We ran PBEsol ΔSCF on r²SCAN+rVV10 geometries on a surface Si atom (bonded to H and 2 Si, and to C of the adsorbate; 1.4 Å below the adsorbate-free surface's top heavy atom) beside reacted HCOOH (inserted into a surface Si-Si bond) on OH/H-terminated Si(100)-(2×1) (one of each per dimer, all OH on the same side of the dimer row) (adsorbate coverage of 0.85 per nm²) (remark: other products may be lower) and found that its Si 2p3/2 binding energy (referenced to the vacuum level of the adsorbate-free surface, calibrated to one measured line) is 104.09 eV and its Si 2p3/2 binding energy shift relative to the substrate peak is 0.38 eV.
We ran r²SCAN ΔSCF on r²SCAN+rVV10 geometries on a Si atom (in C4H13N2Si; bonded to H and 2 N, and to O of the surface) of the adsorbed product of the step O-H* + SiH(NMe2)3 → O-SiH(NMe2)2* + HNMe2 on amorphous SiO₂ surface at a coverage of 4.1 OH per nm² (adsorbate coverage of 0.69 per nm²) (remark: its lab check passed, but had no case like this; one small patch, and a learned potential made the glass; the surface is metastable, as it has a lower form; the product may have lower forms) and found that its Si 2p3/2 binding energy (referenced to the vacuum level of the adsorbate-free surface, calibrated to one measured line) is 107.25 eV, its Si 2p3/2 binding energy shift relative to the substrate peak is -1.61 eV, its initial-state part of BE(Si 2p3/2) − BE(substrate Si 2p3/2) is -1.37 eV and its core-hole screening contribution to the Si 2p3/2 BE shift relative to the substrate signal is -0.24 eV.